First-principles data

Compound, Space group, Case, Functional, Remark, Result
Ba2MgN2, I4/mmm, -, rSCAN, doubtful: it includes the strain energy of another functional's geometry, E_f -0.5 eV atom⁻¹
orthorhombic thiocyanogen, "P212121, #19", -, rev-vdW-DF2, -, cell volume per atom 19 Å³/atom
C2H6Se6, P21/c, -0.5% uniaxial strain along [010], HSE06+D3, doubtful, harmonic average of the effective mass of holes over crystal directions 3.030 m₀
monoclinic RhTeBr, "C2/m, #12", -, PET-OMat-S+D3(BJ) (machine-learned potential), -, isotropic shear modulus μ (Hill approximation) 21.03 GPa; Young's modulus E in the Hill approximation 53.79 GPa; Poisson's ratio from the Hill-averaged bulk and shear moduli 0.279
CaSiP2O8, C2/c, -2.4% uniaxial strain along [001], r²SCAN, -, "strain energy Es 3.378 meV atom⁻¹; uniaxial stress (+ tensile, − compressive) -3.646 GPa"
tetragonal Pd-Au-In compound PdAuIn, "I4mm, #107", -, r²SCAN, -, DOS within ~0.2 eV of EF 0.337 states/eV per atom; ⟨vF⟩ 11.07 10⁵ m/s
Na4AlGa3O8, P1, on the lattice of Cu4AlGa3O8, r²SCAN, -, computed minimum direct energy gap 4.237 eV
Rb2SnBr2I2, I4/mmm, on the lattice of Rb2GeBr2I2, AM05, -, harmonic average of the effective mass of holes over crystal directions 0.067 m₀
VFe2Ni5, I4/mmm, -, SCAN+rVV10, doubtful, magnetization M 0.8 μB/atom
monoclinic WPtS3Se, "Pm, #6", -, rev-vdW-DF2, -, R at 589 nm 37.67 %; index of refraction n for 589 nm light 2.976; imaginary part of the refractive index at 589 nm 1.813; index of refraction n for 193 nm light 1.804; imaginary part of the refractive index at 193 nm 1.879
tetragonal cobalt aluminum silicide (Co5Al4Si), "P4/mmm, #123", -, r²SCAN, doubtful, spin polarization near EF 56.44 %
tetragonal Lu2AsBi, "P4/nmm, #129", -, GGA-PBEsol, -, E_f -0.7 eV atom⁻¹